Computed values

diamond cubic Si [Fd-3m], As on Si's site next to interstitial N, in its lowest form at each charge / HSE06 / algebraically smallest eigenvalue of P_ij, the elastic dipole tensor, in the 0 charge state (positive if the crystal expands): 2.1 eV / intermediate eigenvalue of the elastic dipole tensor in charge state 0 (positive for lattice expansion): 2.5 eV / elastic dipole tensor, max. principal value (q = 0, > 0 for expansion): 14.7 eV
AlAs, C–vacancy defect pair (C_As–V_As), most favourable atomic arrangement for each defect charge / HSE06 (remark: not checked against measurements) / lowest principal elastic dipole moment at charge +2 and E_F = E_v (positive sign: defect expands the lattice): -7.8 eV / middle principal elastic dipole moment at charge +2, Fermi level at VBM (sign convention: positive expands the crystal): -7.0 eV / P_1 in the +2 charge state for E_F = E_v (elastic dipole principal values ordered P_1 ≥ P_2 ≥ P_3, positive for dilatation of the crystal): -2.6 eV
θ-TaN, Ru dopant on a Ta site / RPBE (remark: not checked against measurements) / lowest eigenvalue of the elastic dipole tensor (positive for lattice expansion): -6.4 eV / intermediate principal elastic dipole component (sign convention: positive = expansive): -1.7 eV / largest principal value of the elastic dipole tensor (positive for lattice expansion): 5.6 eV
AlN, Pt interstitial, lowest-energy structure on the migration pathway / HSE06 (remark: not checked against measurements) / algebraically smallest eigenvalue of P_ij, the elastic dipole tensor, in the 0 charge state (positive if the crystal expands): 19.8 eV / intermediate eigenvalue of the elastic dipole tensor in charge state 0 (positive for lattice expansion): 20.4 eV / elastic dipole tensor, max. principal value (q = 0, > 0 for expansion): 35.2 eV